r²SCAN+rVV10 run on (110) silicon with a SiO2 overlayer, Si dangling bond (backed by three Si, a centre of the Pb family) near the interface, 0.9 Å into the Si from interface 1, total charge 0, reaction: Si• + NH3 → Si-NH2 + H (remark: one path at one site in one model; the bonds that change differ from those named; the released atom ends up bonded, not free; the products have a lower arrangement; not checked against measurements) finished: energy of the final state relative to the neutral dangling bond alone and NH3 in the gas = 0.15 eV